Calculated properties

We ran r²SCAN+rVV10 on tetragonal Y<sub>2</sub>Pd<sub>5</sub>Si<sub>2</sub> (space group P4/mmm) and found that its density of states within about 0.2 eV of the Fermi level is 0.311 states/eV per atom.
When tetragonal ScGeTaO<sub>6</sub> (space group P4<sub>2</sub>nm) is calculated with PBEsol, the elastic Debye temperature is 599.8 K.